DFT results

Task: estimate the r²SCAN+rVV10 result for Ga-doped tetragonal (P42/nmc) ZrO2 with Ga on 12.5% of cation sites and compensating vacancies on 3.12% of O sites (lattice-matched to the polar phase's (111) plane under -2% biaxial strain, own minimum-energy orientation, cation disorder from a single Zr28Ga4O62 SQS) (remark: not checked against measurements; the tetragonal cell is distorted, and is tetragonal only on average).
Answer: mean optical permittivity 4.93

Q: What does HSE06 give for monoclinic (P21/c) Hf0.5Zr0.5O2 with Gd on 6.25% and Ce on 3.12% of cation sites and compensating vacancies on 1.56% of O sites (unstressed, disorder represented by a single Zr15Hf14Gd2CeO63 quasirandom cell) (remark: not checked against measurements)?
A: The mean optical permittivity is 4.36.

Q: What does HSE06 give for ZrO2 in the tetragonal P42/nmc structure with Gd replacing 6.25% of the cations and F replacing 3.12% of the anions (unstressed, disorder represented by a single Zr30Gd2O62F2 quasirandom cell) (remark: not checked against measurements)?
A: The mean optical permittivity is 4.63.

Task: estimate the LDA result for tetragonal (P42/nmc) HfO2 with Al on 6.25% of the cation sites and F on 3.12% of the anion sites (stress-free, one quasi-random Hf30Al2O62F2 cell) (remark: not checked against measurements; the cell is held, and may deform if free).
Answer: mean optical permittivity 5.02

Task: estimate the r²SCAN+rVV10 result for polar orthorhombic (Pca21) HfO2 with Sn on 3.12% of the cation sites (unstressed, disorder represented by a single Hf31SnO64 quasirandom cell) (remark: not checked against measurements).
Answer: mean optical permittivity 4.73

Q: What does PBEsol give for m-ZrO2 (P21/c) with Ce on 6.25% of cation sites, layered dopant ordering in contiguous cation planes normal to the polar-phase c axis (fully relaxed Zr30Ce2O64 supercell) (remark: not checked against measurements)?
A: The mean optical permittivity is 5.44.

Q: What does r²SCAN give for polar Pca2₁ ZrO2 with cation-site fractions of 3.12% Ca and 6.25% Ta (unstressed, disorder represented by a single Zr29Ta2CaO64 quasirandom cell) (remark: not checked against measurements)?
A: The mean optical permittivity is 5.04.

Q: What does r²SCAN+rVV10 give for polar orthorhombic (Pca21) Hf0.5Zr0.5O2 with Si on 9.38% of the cation sites (unstressed, disorder represented by a single Zr15Hf14Si3O64 quasirandom cell) (remark: not checked against measurements)?
A: The mean optical permittivity is 4.76.